Computed values

| formula | space group | case | method | remark | result |
|---|---|---|---|---|---|
| bare (0001) face of cobalt | - | reaction Hf(NMe2)4 → C8H23HfN4* + H* (by C-H scission; Hf(NMe2)4 = tetrakis(dimethylamido)hafnium) at a full inhibitor layer of butanethiol (bound by BuSH → C4H9S* + ½ H2; 6.1 per nm²), less one molecule per cell,, supercell area 1.47 nm², p_gas = 10 Pa | transition-state theory on r²SCAN+rVV10 | not checked against measurements; a surface atom is drawn up, over an unknown barrier; from a constrained structure, not a true saddle; with estimated vibrations | activation energy of the reaction from the adsorbed state, from the local Arrhenius slope at 250 °C 3.39 eV; log10 of the pre-exponential factor for the reaction from the adsorbed state in s⁻¹ at 250 °C 9.9; common logarithm of the forward reaction rate coefficient (per second, from the adsorbed state) at 250 °C -22.8; log10 of the reactive sticking probability at 250 °C -37.0 |
| gas-phase reaction OCHCHCO → OCCHCO + H | - | - | ωB97M(2)//PBE0-D3(BJ) | not checked against measurements | enthalpy change for the reaction at 298 K 374.5 kJ mol⁻¹ |
| vapor-phase ligand metathesis of TiBr4 with SiH2Cl2 giving TiHBr3 and SiHBrCl2 | - | - | ωB97X-D3(BJ) | - | r_Ti–H (new bond in product 1) 1.65 Å; Mayer bond order of the first product's new titanium–hydrogen bond 0.97; Hirshfeld atomic charge of titanium in product 1 0.34 e; distance between the newly bonded Si and Br atoms in the second product 2.19 Å; Mayer bond order of the new Si-Br bond in the second product 1.21; Hirshfeld (stockholder) charge on the second product's Si atom 0.33 e |
| hexagonal lanthanum oxide | P-3m1, trigonal | Zn on the La site, spin magnetic moments of 1 and 0 μB in charge states -2 and -3, respectively | HISS | one charge is never the lowest (negative U); such values missed their lab check | vertical optical transition energy for electron ionization at q = -3 2.62 eV |
| amorphous Mo50Al50 | - | melt-quenched | r²SCAN on PBEsol geometries | a learned potential made the glass | DOS at the Fermi level 0.53 states/(eV atom) |
| t-ZrO2:La (P42/nmc) with 6.25% La on the cation sublattice and 1.56% charge-compensating V_O on the O sublattice | - | on a (111) polar-phase template at 0% epitaxial strain, in its own energetically favored orientation, one Zr30La2O63 quasirandom configuration | r²SCAN+rVV10 | not checked against measurements | min(apc, bpc, cpc) 5.126 Å; intermediate pseudocubic lattice parameter 5.128 Å; max(apc, bpc, cpc) 5.239 Å |
| 4H-silicon carbide | - | complex of Al on the Si site and interstitial H, 4H polytype, charge state 0, point group Cs | DFT-r2SCAN | - | d(H–C) at the defect 1.098 Å; d(Al–H) at the defect 1.707 Å; net integrated spin magnetization 0 μ_B |
| the gas-phase reaction Al(EtCp)Cl2 → Al(cyclo[C(CH2)CHCHCHCH])Cl2 + CH3 | - | - | a collision-limit estimate on r²SCAN-D4//PBE0-D3(BJ) with Lindemann falloff | not checked against measurements | lg(k_upper / s⁻¹) at 300 °C, 100 Pa of N2 -7.8 |
| tetragonal Hf3P | P4_2/n, tetragonal | - | RPBE//rev-vdW-DF2 | not checked against measurements | enthalpy of formation at 298 K from solid Hf and black phosphorus (harmonic approximation) -0.771 eV atom⁻¹ |
| solid Zn(C8H16NS2)2 (C8H16NS2 has SMILES CCCN(C(=S)[S-])C(C)CC) | - | molecular crystal, space group P21/c, 4 formula units per primitive cell, an ordered model of a disordered crystal | rev-vdW-DF2 | this method missed its lab check on differences between like compounds; probably too high, as the crystal has no thermal expansion or disorder | entropy change from crystal to vapour at 298 K and a pressure of 1 bar 299 J/(mol K) |
| wurtzite GaN co-doped with Be (16.7% of cation sites) and Sn (16.7% of cation sites) | - | zero stress, single Ga32Be8Sn8N48 SQS, homogeneous polarization switching via the nonpolar h-BN-like phase | DFT-r2SCAN | the same calculation in r2SCAN+rVV10 missed its lab check; real films switch at far lower fields | intrinsic Ec from the steepest slope of the path (forward) 33.2 MV/cm; theoretical intrinsic coercivity from the steepest slope of the polarization-reversal path, backward 32.7 MV/cm |
| β-Si3N4 | P63/m | interstitial Rh, net spin 1 μB at charge 0 and 0 μB at charge -1 | HISS | the carrier changes its orbital on the way; such barriers missed their lab check, and real ones can be far lower | classical electron capture barrier at charge 0 from the configuration coordinate diagram 0.12 eV; Eb (Marcus), electron capture, q = 0 0.09 eV |